Relaxed structures from a DFT study of these cases:
- Fe on Ga's site with added H near the interface of Si3N4 on the polar faces of GaN
- Fe on Ga's site near the interface of Si3N4 on the polar faces of GaN

They can include metastable forms and reference structures, such as a clean host or a free molecule. Learned potentials proposed many of the starting structures, and made any amorphous part.

A periodic cell (FeGa74H21N146Si50, charge -1, net moment 4 μB), relaxed in r2SCAN:
292
Lattice="11.4786 0 0 -0.4415 11.4701 0 -0.2932 -0.2245 23.9293" pbc="T T T"
H 7.242 10.31 0.016
N 10.161 1.232 0.44
N 0.033 6.629 0.541
N 9.183 4.404 0.682
N 1.687 0.432 0.827
N 6.992 1.966 0.787
N 3.839 2.714 0.837
N 0.763 3.566 0.834
N 6.132 4.98 0.762
N 2.168 8.858 0.824
N 10.539 9.636 0.775
N 4.302 11.092 0.779
N 3.059 5.776 0.852
N 8.304 7.356 0.92
N 5.262 8.079 0.885
N 7.417 10.407 1.004
Ga 8.736 2.499 1.255
Ga 10.135 7.842 1.348
Ga 9.233 10.972 1.318
Ga 6.529 0.276 1.449
Ga 0.405 1.677 1.359
Ga 5.693 3.171 1.411
Ga 10.95 4.873 1.419
Ga 4.751 6.262 1.415
Ga 1.787 7.03 1.363
Ga 0.842 10.184 1.385
Ga 3.37 0.901 1.457
Ga 2.585 4.088 1.466
Ga 7.846 5.561 1.459
Ga 3.916 9.339 1.492
Ga 6.997 8.616 1.55
N 0.358 1.742 3.329
N 8.795 2.506 3.264
N 10.967 4.831 3.333
N 1.696 7.091 3.341
N 10.107 7.848 3.302
N 9.22 10.939 3.289
N 6.531 0.2 3.396
N 3.473 0.949 3.401
N 5.654 3.261 3.366
N 2.571 4.005 3.404
N 7.874 5.549 3.373
N 4.814 6.318 3.379
N 7 8.614 3.449
N 3.91 9.366 3.406
N 0.816 10.125 3.352
Ga 1.68 0.45 3.995
Ga 10.092 1.238 3.992
Ga 7.013 1.997 3.966
Ga 3.9 2.735 4.032
Ga 0.803 3.509 4.001
Ga 9.211 4.269 3.985
Ga 6.102 5.032 4.022
Ga 3.024 5.809 3.989
Ga -0.049 6.602 4.011
Ga 8.349 7.337 4.011
Ga 2.121 8.864 4.024
Ga 10.533 9.65 3.983
Ga 7.455 10.428 4.005
Ga 5.23 8.086 4.059
Ga 4.343 11.159 4.06
N 10.094 1.23 5.943
N 7.008 1.989 5.931
N 9.215 4.278 5.93
N 3.023 5.807 5.947
N -0.058 6.579 5.944
N 8.335 7.344 5.938
N 10.53 9.65 5.928
N 7.447 10.414 5.944
N 1.687 0.46 5.955
N 3.903 2.745 5.977
N 0.81 3.511 5.952
N 6.114 5.034 5.959
N 5.226 8.097 5.987
N 2.131 8.876 5.963
N 4.34 11.161 5.998
Ga 6.56 0.207 6.605
Ga 3.441 0.966 6.63
Ga 0.378 1.729 6.629
Ga 8.767 2.493 6.592
Ga 5.675 3.245 6.597
Ga 2.576 4.026 6.604
Ga 10.982 4.794 6.595
Ga 7.886 5.559 6.567
Ga 4.785 6.303 6.604
Ga 1.71 7.091 6.597
Ga 10.102 7.873 6.597
Ga 7.007 8.628 6.579
Ga 3.891 9.371 6.62
Ga 0.808 10.153 6.649
Ga 9.212 10.914 6.622
N 8.76 2.51 8.539
N 5.669 3.243 8.545
N 10.999 4.786 8.543
N 7.872 5.564 8.5
N 4.788 6.292 8.548
N 1.72 7.092 8.536
N 10.091 7.848 8.501
N 6.999 8.628 8.518
N 9.163 10.942 8.539
N 6.532 0.202 8.561
N 3.451 0.984 8.581
N 0.39 1.728 8.598
N 2.579 4.024 8.56
N 3.909 9.355 8.556
N 0.882 10.165 8.582
Ga 9.208 4.309 9.125
Ga -0.066 6.619 9.131
Ga 8.352 7.36 9.115
Ga 5.246 8.087 9.142
Ga 10.082 1.207 9.187
Ga 6.998 1.98 9.185
Ga 3.901 2.759 9.216
Ga 0.832 3.512 9.239
Ga 6.131 5.022 9.156
Ga 3.01 5.809 9.199
Ga 2.133 8.873 9.225
Ga 7.453 10.407 9.182
Ga 4.313 11.146 9.173
Ga 1.707 0.432 9.284
Fe 10.545 9.665 9.332
N 8.36 7.392 11.037
N 10.07 1.258 11.132
N 9.203 4.35 11.052
N 6.15 4.998 11.107
N 3.01 5.813 11.147
N -0.055 6.652 11.058
N 5.256 8.056 11.081
N 4.287 11.103 11.115
N 6.998 1.968 11.157
N 3.906 2.774 11.176
N 0.832 3.54 11.238
N 2.153 8.848 11.192
N 7.446 10.404 11.159
N 1.741 0.45 11.285
N 10.585 9.787 11.463
Ga 10.965 4.885 11.644
Ga 6.494 0.156 11.711
Ga 8.783 2.571 11.694
Ga 7.884 5.64 11.709
Ga 4.803 6.261 11.702
Ga 10.112 7.945 11.729
Ga 7.014 8.6 11.702
Ga 3.938 9.289 11.748
Ga 0.355 1.72 11.848
Ga 5.682 3.233 11.773
Ga 1.677 7.068 11.813
Ga 3.511 0.98 11.851
Ga 2.604 4.064 11.919
Ga 9.158 11.006 11.871
Ga 0.931 10.123 12.039
H 0.203 1.545 13.39
N 6.1 -0.029 13.541
H 3.872 1.161 13.457
N 8.942 2.949 13.553
N 10.798 5.194 13.585
N 8.077 5.77 13.633
N 5.01 6.102 13.602
N 9.997 7.799 13.639
N 6.989 8.277 13.597
N 1.406 7.129 13.746
N 2.949 4.269 13.801
N 4.067 8.675 13.751
N 5.579 3.144 13.857
N 9.011 0.008 13.955
H -0.012 4.525 13.993
N 1.6 9.821 13.986
H 6.548 3.382 14.094
Si 9.15 4.57 14.076
Si 8.405 7.411 14.147
H 4.272 9.615 14.125
Si 5.501 7.607 14.193
Si 4.558 4.646 14.349
Si -0.216 6.83 14.264
Si 5.551 1.312 14.537
H 0.442 2.656 14.45
Si 2.393 8.333 14.486
H 9.313 10.971 14.481
Si 6.949 11.179 14.623
Si 8.814 1.713 14.714
N 0.551 3.388 15.159
N 7.222 1.377 15.27
Si 2.174 3.896 15.266
Si 0.9 10.591 15.264
N 1.513 0.801 15.511
N 9.205 4.328 15.747
N 10.672 10.632 15.686
N 3.365 2.726 15.849
N 4.64 0.436 15.903
N 10.082 1.832 15.918
N 5.696 7.639 15.909
N 8.47 7.852 15.861
N 6.585 10.168 15.93
N -0.383 6.781 16.021
N 4.709 4.821 16.085
Si 10.609 3.453 16.172
N 2.806 8.031 16.18
Si -0.114 0.798 16.278
Si 3.014 1.164 16.282
H 9.05 5.122 16.354
N 1.954 5.243 16.402
Si 7.039 8.582 16.439
Si 9.808 7.579 16.896
Si 4.379 7.917 16.904
N 1.293 10.028 16.913
Si 5.265 10.855 16.914
H 6.407 2.034 17.044
Si 4.538 3.329 16.975
Si 3.452 5.383 17.201
Si 0.502 5.744 17.154
Si -0.361 10.193 17.306
N 4.252 9.565 17.541
N 11.071 4.2 17.616
Si 2.514 9.157 17.606
N 5.694 2.344 17.713
H 6.812 6.039 17.838
N 2.59 1.343 17.932
N 10.307 8.908 17.946
N -0.149 0.312 18.008
N 9.399 6.43 18.092
N 4.07 6.685 18.104
N 6.857 0.111 18.173
N 3.501 3.991 18.198
N 7.089 8.758 18.155
H 2.037 0.605 18.341
H 8.751 2.128 18.635
N 0.608 6.736 18.594
Si 7.928 5.984 18.794
Si 2.671 2.723 18.935
Si 7.373 10.351 18.88
Si 5.919 1.266 19.145
N 9.638 2.197 19.128
Si 10.061 3.877 19.051
N 8.354 4.418 19.334
N 2.111 8.838 19.343
Si 10.361 0.677 19.422
Si 10.568 6.503 19.374
N 8.979 10.662 19.509
Si 10.112 9.287 19.647
Si 6.504 8.117 19.72
Si 4.279 6.267 19.826
Si 1.607 7.258 19.946
N 4.978 -0.07 19.951
N 1.294 3.019 19.962
N 3.805 2.297 20.128
N 10.926 4.968 20.078
N 5.43 4.893 20.168
N 7.5 6.853 20.249
N 2.568 5.85 20.276
N 9.903 7.762 20.322
N 4.897 7.915 20.276
N 6.639 9.747 20.318
N 6.398 2.466 20.365
Si 7.115 4.029 20.436
N 2.143 0.311 20.511
Si 1.122 4.644 20.613
N -0.026 9.881 20.602
Si 1.72 10.055 20.586
Si 3.776 0.735 20.796
Si 4.895 3.36 20.755
Si 4.782 9.731 20.804
N 10.989 0.929 21.138
Si 1.13 1.591 21.054
H -0.386 10.696 21.116
Si 8.696 7.365 21.471
H 0.168 8.226 21.526
N 0.707 7.361 21.566
N 3.14 9.87 21.679
Si 7.262 10.089 21.917
N 8.364 0.28 22.147
N 7.365 4.294 22.173
N 0.774 4.824 22.321
N 8.206 8.741 22.318
N 4.519 3.631 22.414
N 9.547 6.02 22.363
N 5.531 10.143 22.404
H 7.566 0.815 22.514
N 4.079 0.935 22.472
Si 9.804 1.254 22.504
N 1.677 2.297 22.535
N 10.122 3.029 22.518
H 5.499 6.114 22.561
Si -0.161 6.233 22.653
Si 8.97 4.39 22.838
Si 5.788 4.717 22.944
Si 3.429 2.401 23.047
Si 0.382 3.347 23.044
Si 4.052 10.824 22.962
H 1.934 8.632 23.732
H 10.175 9.397 23.684
H 7.958 7.283 23.838
H 5.003 7.907 23.795

A periodic cell (FeGa74H21N146Si50, charge -2, net moment 3 μB), relaxed in r2SCAN:
292
Lattice="11.4786 0 0 -0.4415 11.4701 0 -0.2932 -0.2245 23.9293" pbc="T T T"
H 7.243 10.306 0.014
N 10.166 1.226 0.429
N 0.038 6.631 0.529
N 9.182 4.405 0.674
N 1.689 0.43 0.822
N 6.991 1.964 0.778
N 3.837 2.713 0.833
N 0.763 3.565 0.828
N 6.134 4.977 0.76
N 3.062 5.774 0.845
N 2.169 8.857 0.822
N 10.54 9.634 0.774
N 4.302 11.09 0.775
N 8.304 7.356 0.917
N 5.264 8.076 0.883
N 7.417 10.405 1.002
Ga 8.736 2.493 1.258
Ga 10.138 7.84 1.349
Ga 9.236 10.972 1.321
Ga 0.404 1.674 1.358
Ga 5.694 3.166 1.413
Ga 10.949 4.874 1.42
Ga 4.752 6.26 1.417
Ga 1.789 7.028 1.361
Ga 0.842 10.183 1.386
Ga 6.532 0.276 1.452
Ga 3.37 0.9 1.459
Ga 2.583 4.089 1.465
Ga 7.85 5.561 1.46
Ga 3.918 9.337 1.492
Ga 6.998 8.615 1.555
N 0.358 1.74 3.328
N 8.793 2.506 3.267
N 10.968 4.829 3.334
N 1.698 7.089 3.338
N 10.108 7.848 3.303
N 9.221 10.939 3.292
N 6.532 0.199 3.398
N 3.474 0.948 3.401
N 5.654 3.259 3.367
N 2.571 4.003 3.403
N 7.875 5.55 3.373
N 4.815 6.316 3.38
N 3.912 9.365 3.405
N 0.817 10.124 3.353
N 7 8.615 3.453
Ga 1.681 0.449 3.996
Ga 10.091 1.238 3.994
Ga 7.015 1.996 3.973
Ga 3.901 2.734 4.033
Ga 0.802 3.506 4.003
Ga 9.211 4.268 3.989
Ga 6.105 5.03 4.024
Ga 3.024 5.808 3.991
Ga -0.048 6.6 4.01
Ga 8.352 7.338 4.014
Ga 2.122 8.861 4.022
Ga 10.532 9.649 3.986
Ga 7.459 10.429 4.012
Ga 5.231 8.085 4.061
Ga 4.344 11.157 4.061
N 7.009 1.988 5.938
N 9.218 4.278 5.937
N -0.055 6.577 5.946
N 8.338 7.344 5.943
N 10.532 9.65 5.934
N 1.69 0.46 5.957
N 10.095 1.227 5.951
N 3.905 2.744 5.981
N 0.814 3.508 5.956
N 6.117 5.033 5.963
N 3.026 5.804 5.95
N 5.229 8.097 5.991
N 2.136 8.872 5.962
N 7.452 10.415 5.955
N 4.342 11.16 6.001
Ga 6.562 0.207 6.61
Ga 3.442 0.965 6.631
Ga 0.379 1.727 6.632
Ga 8.769 2.493 6.595
Ga 5.676 3.245 6.6
Ga 2.578 4.024 6.607
Ga 10.985 4.792 6.597
Ga 7.889 5.56 6.571
Ga 4.787 6.303 6.605
Ga 1.712 7.089 6.598
Ga 10.106 7.872 6.598
Ga 7.011 8.627 6.582
Ga 3.894 9.37 6.62
Ga 0.813 10.151 6.645
Ga 9.218 10.912 6.635
N 8.758 2.515 8.546
N 11.004 4.782 8.55
N 7.876 5.572 8.507
N 1.726 7.089 8.54
N 10.11 7.847 8.504
N 7.005 8.63 8.524
N 6.532 0.203 8.57
N 3.446 0.981 8.587
N 0.392 1.725 8.606
N 5.668 3.245 8.552
N 2.582 4.023 8.567
N 4.791 6.294 8.553
N 3.912 9.354 8.56
N 0.881 10.151 8.577
N 9.168 10.95 8.56
Ga 9.21 4.312 9.126
Ga -0.059 6.613 9.132
Ga 8.364 7.369 9.115
Ga 5.251 8.088 9.143
Ga 10.082 1.216 9.194
Ga 6.998 1.983 9.189
Ga 3.901 2.756 9.218
Ga 0.835 3.509 9.242
Ga 6.134 5.026 9.157
Ga 3.014 5.808 9.2
Ga 2.135 8.87 9.225
Ga 7.454 10.409 9.185
Ga 4.314 11.146 9.173
Ga 1.7 0.422 9.284
Fe 10.546 9.665 9.347
N 8.359 7.396 11.041
N 10.067 1.263 11.143
N 9.202 4.355 11.057
N 6.151 5.003 11.111
N -0.056 6.656 11.063
N 5.255 8.059 11.086
N 4.283 11.105 11.12
N 6.997 1.97 11.165
N 3.907 2.776 11.185
N 0.832 3.542 11.246
N 3.01 5.815 11.152
N 2.148 8.851 11.196
N 7.442 10.406 11.165
N 1.74 0.453 11.296
N 10.57 9.799 11.477
Ga 10.964 4.889 11.644
Ga 6.492 0.156 11.71
Ga 8.78 2.576 11.696
Ga 7.883 5.644 11.709
Ga 4.803 6.264 11.702
Ga 10.107 7.953 11.726
Ga 7.012 8.603 11.703
Ga 3.934 9.291 11.749
Ga 3.514 0.983 11.84
Ga 5.685 3.24 11.777
Ga 1.676 7.07 11.813
Ga 0.352 1.724 11.854
Ga 2.602 4.067 11.92
Ga 9.144 11.016 11.889
Ga 0.923 10.127 12.034
H 0.196 1.551 13.397
N 6.095 -0.048 13.539
H 3.947 1.191 13.486
N 8.937 2.954 13.558
N 10.796 5.196 13.588
N 8.076 5.774 13.637
N 5.006 6.107 13.604
N 9.998 7.801 13.641
N 6.988 8.278 13.6
N 1.406 7.129 13.749
N 2.949 4.27 13.803
N 4.066 8.675 13.757
N 5.58 3.158 13.853
N 9.002 0.012 13.962
H -0.014 4.527 13.993
N 1.603 9.82 13.989
H 6.548 3.386 14.1
Si 9.148 4.573 14.078
Si 8.405 7.414 14.147
H 4.271 9.617 14.125
Si 5.5 7.61 14.193
Si 4.56 4.647 14.345
Si -0.216 6.832 14.263
H 0.439 2.657 14.446
Si 5.504 1.299 14.506
Si 2.393 8.333 14.488
H 9.304 10.976 14.487
Si 6.937 11.186 14.626
Si 8.797 1.717 14.716
N 0.549 3.385 15.16
N 7.201 1.38 15.258
Si 2.174 3.894 15.265
Si 0.899 10.59 15.263
N 1.509 0.8 15.508
N 9.202 4.331 15.749
N 10.671 10.63 15.683
N 3.363 2.72 15.847
N 4.627 0.423 15.905
N 10.074 1.832 15.916
N 5.695 7.639 15.911
N 8.47 7.855 15.861
N 6.58 10.169 15.931
N -0.383 6.782 16.02
N 4.709 4.819 16.083
Si 10.606 3.452 16.17
N 2.804 8.03 16.183
Si -0.12 0.798 16.271
Si 3.01 1.159 16.283
H 9.056 5.127 16.356
N 1.954 5.241 16.402
Si 7.038 8.584 16.437
Si 9.808 7.58 16.896
Si 4.378 7.915 16.905
N 1.293 10.03 16.913
Si 5.26 10.853 16.913
H 6.396 2.022 17.027
Si 4.538 3.325 16.969
Si 3.453 5.38 17.199
Si 0.501 5.743 17.151
Si -0.362 10.195 17.304
N 4.252 9.561 17.544
N 11.07 4.2 17.612
Si 2.513 9.156 17.605
N 5.693 2.338 17.704
H 6.814 6.04 17.832
N 2.584 1.342 17.931
N 10.308 8.909 17.943
N -0.152 0.314 18
N 9.4 6.431 18.09
N 4.071 6.681 18.102
N 6.856 0.11 18.17
N 3.503 3.987 18.193
N 7.089 8.758 18.153
H 2.031 0.607 18.342
H 8.745 2.131 18.63
N 0.609 6.736 18.59
Si 7.928 5.985 18.791
Si 2.671 2.723 18.932
Si 7.372 10.351 18.877
Si 10.059 3.878 19.047
Si 5.918 1.266 19.14
N 9.635 2.198 19.118
N 8.353 4.418 19.329
N 2.11 8.837 19.339
Si 10.361 0.68 19.416
Si 10.569 6.504 19.373
N 8.979 10.664 19.502
Si 10.111 9.289 19.645
Si 6.504 8.118 19.718
Si 4.28 6.266 19.823
N 4.977 -0.07 19.945
Si 1.608 7.256 19.942
N 1.294 3.02 19.955
N 3.807 2.295 20.122
N 10.926 4.967 20.072
N 5.429 4.892 20.16
N 7.5 6.852 20.244
N 2.569 5.848 20.27
N 9.901 7.764 20.317
N 4.897 7.913 20.273
N 6.639 9.747 20.314
N 6.398 2.467 20.357
Si 7.115 4.03 20.433
N 2.144 0.31 20.505
Si 1.121 4.642 20.61
N -0.027 9.882 20.597
Si 1.72 10.055 20.583
Si 3.777 0.734 20.794
Si 4.895 3.36 20.752
Si 4.782 9.733 20.801
Si 1.129 1.591 21.047
N 10.991 0.93 21.121
H -0.385 10.7 21.108
Si 8.696 7.364 21.47
H 0.17 8.223 21.517
N 0.709 7.358 21.554
N 3.14 9.871 21.672
Si 7.26 10.092 21.914
N 8.363 0.281 22.138
N 7.365 4.293 22.166
N 0.773 4.822 22.315
N 8.204 8.742 22.308
N 4.519 3.63 22.408
N 9.548 6.019 22.353
N 5.529 10.145 22.397
H 7.57 0.815 22.517
N 4.08 0.934 22.467
Si 9.811 1.247 22.505
N 1.677 2.298 22.526
N 10.123 3.028 22.508
H 5.498 6.107 22.554
Si -0.16 6.233 22.651
Si 8.97 4.388 22.835
Si 5.789 4.712 22.946
Si 3.428 2.4 23.046
Si 0.38 3.345 23.041
Si 4.052 10.824 22.962
H 1.934 8.633 23.73
H 10.181 9.399 23.682
H 7.955 7.282 23.836
H 5.007 7.904 23.793

A periodic cell (FeGa74H21N146Si50, charge -3), relaxed in r2SCAN:
292
Lattice="11.4786 0 0 -0.4415 11.4701 0 -0.2932 -0.2245 23.9293" pbc="T T T"
H 7.233 10.299 0.012
N 10.165 1.222 0.424
N 0.038 6.63 0.523
N 9.178 4.402 0.671
N 1.685 0.427 0.82
N 6.985 1.961 0.773
N 3.831 2.712 0.831
N 0.758 3.563 0.827
N 6.131 4.973 0.76
N 3.057 5.772 0.843
N 2.164 8.853 0.822
N 10.535 9.631 0.774
N 4.298 11.086 0.773
N 8.298 7.354 0.913
N 5.258 8.072 0.882
N 7.41 10.399 1
Ga 8.732 2.486 1.262
Ga 10.134 7.834 1.348
Ga 9.23 10.971 1.322
Ga 0.397 1.669 1.359
Ga 5.69 3.162 1.415
Ga 10.943 4.873 1.424
Ga 4.747 6.256 1.419
Ga 1.782 7.024 1.365
Ga 0.835 10.181 1.388
Ga 6.529 0.274 1.455
Ga 3.365 0.897 1.459
Ga 2.577 4.087 1.467
Ga 7.848 5.559 1.462
Ga 3.912 9.333 1.491
Ga 6.993 8.611 1.557
N 0.352 1.736 3.33
N 8.786 2.504 3.272
N 10.963 4.827 3.34
N 1.691 7.085 3.342
N 10.102 7.843 3.302
N 9.214 10.935 3.292
N 6.526 0.196 3.399
N 3.47 0.947 3.401
N 5.649 3.256 3.366
N 2.565 4 3.403
N 7.869 5.548 3.374
N 4.809 6.311 3.381
N 3.906 9.361 3.404
N 0.812 10.121 3.354
N 6.994 8.611 3.454
Ga 1.676 0.447 3.996
Ga 10.084 1.232 3.998
Ga 7.01 1.993 3.979
Ga 3.896 2.733 4.036
Ga 0.795 3.504 4.007
Ga 9.205 4.265 3.995
Ga 6.1 5.026 4.027
Ga 3.018 5.804 3.995
Ga -0.058 6.599 4.019
Ga 8.348 7.335 4.02
Ga 2.118 8.858 4.022
Ga 10.524 9.644 3.988
Ga 7.454 10.425 4.017
Ga 5.225 8.08 4.062
Ga 4.339 11.154 4.063
N 7.003 1.983 5.942
N 9.212 4.274 5.943
N 8.333 7.338 5.949
N 10.532 9.646 5.939
N 1.69 0.464 5.956
N 10.09 1.216 5.957
N 3.902 2.745 5.982
N 0.807 3.507 5.96
N 6.111 5.03 5.965
N 3.018 5.803 5.954
N -0.066 6.58 5.958
N 5.222 8.09 5.99
N 2.135 8.868 5.961
N 7.443 10.408 5.958
N 4.335 11.156 6.002
Ga 6.555 0.202 6.615
Ga 3.442 0.967 6.638
Ga 0.374 1.725 6.634
Ga 8.765 2.487 6.598
Ga 5.673 3.242 6.607
Ga 2.572 4.021 6.612
Ga 10.978 4.792 6.604
Ga 7.883 5.554 6.579
Ga 4.78 6.299 6.61
Ga 1.705 7.088 6.603
Ga 10.093 7.877 6.622
Ga 7.002 8.619 6.585
Ga 3.892 9.366 6.627
Ga 0.823 10.154 6.633
Ga 9.21 10.899 6.643
N 8.762 2.493 8.549
N 7.871 5.559 8.513
N 1.718 7.092 8.543
N 10.07 7.892 8.538
N 6.988 8.615 8.523
N 6.529 0.196 8.571
N 3.46 0.996 8.591
N 0.389 1.733 8.606
N 5.672 3.242 8.558
N 2.576 4.022 8.573
N 10.993 4.801 8.555
N 4.783 6.286 8.558
N 3.92 9.347 8.564
N 0.989 10.196 8.566
N 9.173 10.892 8.575
Ga 9.206 4.299 9.13
Ga -0.079 6.647 9.136
Ga 8.348 7.369 9.123
Fe 10.711 9.723 9.14
Ga 10.087 1.182 9.189
Ga 6.998 1.971 9.193
Ga 3.907 2.763 9.226
Ga 0.823 3.518 9.245
Ga 6.132 5.021 9.163
Ga 3.005 5.805 9.204
Ga 5.246 8.078 9.151
Ga 2.152 8.857 9.246
Ga 7.451 10.386 9.18
Ga 4.31 11.143 9.178
Ga 1.716 0.461 9.308
N 8.35 7.38 11.046
N 10.075 1.248 11.136
N 9.2 4.338 11.063
N 6.149 4.998 11.117
N -0.052 6.641 11.064
N 5.255 8.052 11.095
N 4.288 11.102 11.129
N 7 1.962 11.171
N 3.911 2.771 11.196
N 3.009 5.807 11.156
N 2.167 8.838 11.206
N 7.437 10.391 11.155
N 1.745 0.459 11.314
N 0.831 3.536 11.25
N 10.596 9.749 11.298
Ga 10.962 4.881 11.642
Ga 6.503 0.147 11.719
Ga 8.785 2.555 11.703
Ga 7.883 5.632 11.712
Ga 4.802 6.259 11.705
Ga 10.108 7.947 11.684
Ga 7.014 8.594 11.707
Ga 3.519 0.978 11.85
Ga 5.69 3.235 11.784
Ga 1.675 7.062 11.817
Ga 3.942 9.29 11.763
Ga 9.184 10.956 11.77
Ga 0.348 1.72 11.863
Ga 2.601 4.06 11.923
Ga 0.908 10.111 11.987
H 0.177 1.581 13.406
N 6.094 -0.059 13.546
H 3.982 1.209 13.517
N 8.936 2.95 13.565
N 10.793 5.198 13.589
N 8.081 5.776 13.641
N 5.003 6.107 13.609
N 10.002 7.814 13.618
N 6.987 8.277 13.605
N 2.951 4.266 13.807
N 1.409 7.121 13.754
N 4.07 8.672 13.769
N 5.584 3.169 13.853
N 8.985 0.026 13.99
H -0.012 4.534 13.996
N 1.606 9.81 13.992
H 6.552 3.391 14.106
Si 9.148 4.57 14.079
Si 8.412 7.42 14.137
H 4.274 9.614 14.137
Si 5.502 7.607 14.198
Si 4.564 4.644 14.344
Si -0.219 6.839 14.252
H 0.434 2.663 14.441
Si 5.486 1.292 14.499
Si 2.393 8.331 14.491
H 9.299 10.976 14.473
Si 6.935 11.192 14.637
Si 8.789 1.709 14.723
N 0.55 3.386 15.162
N 7.182 1.389 15.265
Si 2.175 3.89 15.266
Si 0.905 10.586 15.26
N 1.509 0.798 15.506
N 10.678 10.625 15.684
N 9.203 4.332 15.752
N 4.619 0.412 15.916
N 10.072 1.833 15.924
N 3.363 2.716 15.851
N 5.7 7.632 15.917
N 8.476 7.863 15.856
N 6.572 10.167 15.937
N -0.383 6.785 16.015
N 4.709 4.816 16.085
Si 10.606 3.45 16.17
N 2.807 8.024 16.19
Si -0.122 0.794 16.265
Si 3.009 1.153 16.286
H 9.063 5.131 16.354
N 1.955 5.238 16.404
Si 7.04 8.585 16.435
Si 9.811 7.584 16.892
Si 4.381 7.911 16.909
N 1.301 10.035 16.919
Si 5.254 10.848 16.916
H 6.389 2.012 17.018
Si 4.539 3.322 16.968
Si 0.5 5.744 17.146
Si 3.454 5.377 17.199
Si -0.354 10.196 17.304
N 11.07 4.203 17.61
Si 2.517 9.153 17.606
N 4.255 9.553 17.554
N 5.693 2.335 17.703
H 6.816 6.039 17.829
N 2.579 1.342 17.933
N 10.315 8.909 17.944
N -0.15 0.313 17.997
N 9.4 6.434 18.087
N 4.073 6.676 18.105
N 6.857 0.108 18.171
N 3.505 3.985 18.194
N 7.095 8.755 18.153
H 2.023 0.609 18.343
H 8.753 2.131 18.605
N 0.61 6.735 18.586
Si 7.93 5.986 18.788
Si 2.67 2.723 18.931
Si 7.373 10.349 18.876
Si 10.059 3.879 19.043
Si 5.92 1.265 19.138
N 9.633 2.198 19.111
N 8.352 4.419 19.326
N 2.11 8.834 19.34
Si 10.363 0.682 19.41
Si 10.57 6.505 19.37
N 8.98 10.664 19.499
Si 10.112 9.29 19.643
Si 6.505 8.117 19.717
Si 4.281 6.263 19.824
N 4.977 -0.069 19.943
Si 1.608 7.254 19.94
N 1.293 3.02 19.951
N 3.804 2.295 20.123
N 10.925 4.968 20.069
N 5.429 4.89 20.159
N 7.5 6.85 20.243
N 2.57 5.846 20.27
N 9.9 7.764 20.315
N 4.899 7.911 20.273
N 6.638 9.746 20.312
N 6.397 2.467 20.354
Si 7.115 4.03 20.431
N 2.144 0.308 20.505
Si 1.119 4.641 20.61
N -0.027 9.881 20.597
Si 1.72 10.053 20.583
Si 3.776 0.733 20.792
Si 4.895 3.358 20.751
Si 4.782 9.733 20.799
Si 1.128 1.59 21.043
N 10.991 0.931 21.11
H -0.384 10.702 21.105
N 0.709 7.354 21.547
Si 8.697 7.362 21.469
H 0.172 8.22 21.514
N 3.14 9.87 21.67
Si 7.26 10.093 21.913
N 8.363 0.28 22.133
N 7.363 4.292 22.163
N 0.77 4.818 22.312
N 9.547 6.017 22.349
N 8.202 8.741 22.303
N 4.517 3.628 22.406
N 5.528 10.146 22.394
H 7.572 0.815 22.517
N 4.078 0.933 22.465
Si 9.817 1.24 22.506
N 1.676 2.297 22.521
N 10.121 3.026 22.503
H 5.497 6.102 22.552
Si -0.16 6.232 22.651
Si 8.969 4.385 22.834
Si 5.788 4.708 22.948
Si 3.425 2.398 23.046
Si 0.375 3.341 23.04
Si 4.05 10.822 22.962
H 1.927 8.627 23.73
H 10.179 9.399 23.681
H 7.947 7.279 23.832
H 5.001 7.898 23.792
